First-principles data

Within RPBE//rev-vdW-DF2, *NH$_3$ → *NH$_2$ + *H on CH$_2$CHCHCH$_2$*-precovered Mo(110), 1.8 CH$_2$CHCHCH$_2$* nm⁻² (cell cross-section 1.12 nm^2) (remark: not checked against measurements; the layer has a lower arrangement that the search missed) is found to have a Δ$_r$E for separately adsorbed species of -0.88 eV.

Within rev-vdW-DF2, HCOOH* + F* → HCOO* + HF* over Rh(111) at an F precoverage of 9.9 per nm² (cell cross-section 1.01 nm^2) (remark: this method missed its lab check on clean surfaces' barriers; only an estimate, as no saddle converged; the clean surface's value is doubtful; it binds differently on the clean surface) is found to have a ΔE$_{TS}$ relative to the clean surface (gas-phase reference for both) of 0.80 eV.

Within RPBE on r2SCAN geometries, one impact of a neutral 25 eV Kr atom on Si(100)-(2×1), with one Cl on each dimer atom (incident along the normal, aimed at a point 0.1 Å from the highest Si atom, on a line that passes 0.75 Å from Cl 1.9 Å above the top and 0.10 Å from Si at the top, slab at 0 K, at the moment of the greatest force on the projectile) (remark: not checked against measurements; one trajectory, not a mean) is found to have a potential energy relative to the slab at rest and the projectile at infinity of 7.98 eV.

Within r²SCAN, Al on Ga's site next to interstitial H in wurtzite GaN [P63mc] (net spin 1 μB at charge 0 and 0 μB at charge -1) (remark: one charge is never the lowest (negative U); the pair isn't bound at some charges; such energies were too low in their lab check) is found to have a vertical photoionization energy for electron emission from charge state -1 of 1.79 eV and a vertical emission energy for radiative hole capture at charge state -1 of 0.57 eV.

tetragonal (P42/nmc) ZrO2 (clamped to the polar phase's (101) plane at +3% biaxial strain, in its own lowest orientation) was studied in r2SCAN+rVV10 (remark: this method missed its lab check; the tetragonal cell is distorted, and is tetragonal only on average), where its total energy difference with respect to the Pca2_1 ferroelectric film equals 1.4 meV per formula unit.

indium zinc oxide (amorphous, 1 In per 1 Zn) (quenched structure 5, no defects) was studied in HSE06 ΔSCF on r2SCAN geometries (remark: such values missed their lab check; a learned potential made the glass), where its change in the site-averaged binding-energy spacing ΔE$_B$(O 1s − In 3d) on going from crystalline In$_2$O$_3$ to the sample equals -0.07 eV and its change in the site-averaged binding-energy spacing ΔE$_B$(O 1s − Zn 2p) on going from crystalline ZnO to the sample equals -0.52 eV.

As$_\text{Ga}$–Si$_\text{Ga}$ in zinc-blende GaAs [#216] (q = +1, point group Cs) was studied in r²SCAN (remark: the cell may be too small), where its mean bond length d_Si–As from the defect Si to its 4 nearest As atoms (64-atom host supercell, 1×1×1 k-mesh) equals 2.371 Å and its total spin moment m$_{spin}$ equals 0 Bohr magnetons.

An O atom (bonded to 1 In, 1 Ga and 2 Zn; 2.98 Å from the defect) at an O vacancy holding one H (charge +1; as H on metal; the missing O was bonded to 2 Ga and 2 Zn; nearest metals Ga at 1.8 Å, Ga at 1.9 Å, Zn at 2.5 Å, Zn at 2.7 Å and Zn at 3.3 Å) in amorphous multicomponent oxide with In, Ga and Zn cations in a mole ratio of 1:1:4 was studied in HSE06 on r2SCAN geometries (remark: such values missed their lab check; a learned potential made the glass; includes a lasting rearrangement of the glass), where its ¹⁷O quadrupolar coupling constant C_Q equals 3.43 MHz.

Within r2SCAN+rVV10//rev-vdW-DF2, the elementary step hfac* + HCOOH* → H(hfac)* + HCOO* over Ir(100) (Hhfac: hexafluoroacetylacetone (enol), hfac: hexafluoroacetylacetonate) (remark: the same calculation in rev-vdW-DF2 missed its lab check) is found to have a barrier height from the separately adsorbed reactants of 0.14 eV.

interstitial O near the interface of orthorhombic Hf0.5Zr0.5O2(100) on amorphous Al2O3 (4.7 Å into the orthorhombic Hf0.5Zr0.5O2 from interface 2, bonded to 1 Hf + 2 Zr at charge 0, bonded to 2 Hf + 2 Zr at charge -2) was studied in r²SCAN (remark: one site in one model; the defect moves or rebonds away from this site; its depth differs with its charge; the same calculation in HSE06 missed its lab check), where its effective Hubbard correlation energy U of the defect at charge -1 equals -0.71 eV.

Within r²SCAN, Zr substituted at the Ni position in non-crystalline Ni$_{50}$Zr$_{50}$ (site-averaged) (remark: this method missed its lab check; a learned potential made the glass; only 1 site gave a value; sites were chosen for an easy hop of the host's atom) is found to have a difference in vacancy-mediated diffusion activation energy from Ni self-diffusion, taken as barrier difference less vacancy binding energy of -0.62 eV.

The reaction Si-N + H2 → Si-H + H-N of one molecule with one Si-N bond in a-SiCN:H (21 at.% H, Si$_{46}$N$_{32}$C$_{26}$H$_{28}$) (at the bond with the most stable TS found) was studied in PBE0-D3(BJ) on r2SCAN+rVV10 geometries (remark: barely checked against measurements; the glass is a bond-switching model; this glass's gap and easiest reactions may be those of defects; probably about 0.2 eV too low, to judge by coupled cluster on molecules), where its energy barrier relative to the most stable pre-reaction complex at the bond equals 0.69 eV.

Within r2SCAN on r2SCAN+rVV10 geometries, an N atom (in C6H18N3V; bonded to 2 C and V; one of 3 alike) of the adsorbed product of the step O-H* + V(NMe2)4 → O-V(NMe2)3* + HNMe2 on α-cristobalite SiO$_2$(101) surface with 4.9 single silanol groups per nm² (at a coverage of 0.61/nm²) (remark: the product may have lower forms) is found to have a net Bader charge of the nitrogen atom in the ground state of -1.22 e, a Bader charge of N with the core hole (hole charge included) of -1.17 e, an adsorbate's uptake of Bader electrons in response to core ionisation (overstates the charge transfer) of 0.13 and a spread of the N 1s initial-state shifts across like atoms (highest minus lowest) of 0.06 eV.

Within HSE06 on r2SCAN geometries, an H atom (neighbours Ga at 1.61 Å (which has 3 O), In at 2.07 Å (5 O); nearest O at 2.57 and 2.65 Å) at an O vacancy holding one H (charge 0; as H on metal; the missing O was bonded to 1 In and 2 Ga; nearest metals Ga at 1.8 Å, In at 2.1 Å, Ga at 2.8 Å, In at 3.5 Å and Ga at 3.7 Å) in indium gallium oxide (amorphous, 1 In per 1 Ga) (remark: not checked against measurements; a learned potential made the glass; it may ionize in a larger cell; this form is never the stable one in HSE06) is found to have a one-third of the trace of the ¹H hyperfine tensor of 17.9 MHz, a principal value of A(¹H) with the smallest magnitude of 14.0 MHz, a ¹H hyperfine coupling tensor principal component (intermediate in magnitude) of 15.3 MHz and a principal hyperfine parameter A$_{ii}$ of ¹H (largest in magnitude) of 24.4 MHz.

gaseous SH (name: sulfanyl radical) was studied in G0W0@ωB97X-D3(BJ)//ωB97X-D3(BJ) (remark: not checked against measurements), where its binding energy of occupied level 7, counted from the highest, with levels of like energy grouped equals 23.2 eV.

Within HSE06, oxygen interstitial near the heterointerface of an amorphous HfO$_2$ film on amorphous In$_3$GaZn$_2$O$_8$ (0.5 Å deep in amorphous In$_3$GaZn$_2$O$_8$ measured from interface 2, 0 state with 1 Hf, 1 O and 2 Zn neighbours, -2 state with 2 Hf and 1 Zn neighbours) (remark: one site in one model; the glass itself may hold the carrier; includes a wider rearrangement of the stack; the defect moves or rebonds away from this site; this method missed its lab check) is found to have a (0/-2) charge transition level above the VBM of amorphous In$_3$GaZn$_2$O$_8$ of 1.64 eV, an energy from the 0/-2 transition level up to the amorphous In$_3$GaZn$_2$O$_8$ CBM of 0.63 eV, a (0/-2) charge transition level above the VBM of amorphous HfO$_2$ of 1.62 eV and an energy from the 0/-2 transition level up to the amorphous HfO$_2$ CBM of 3.93 eV.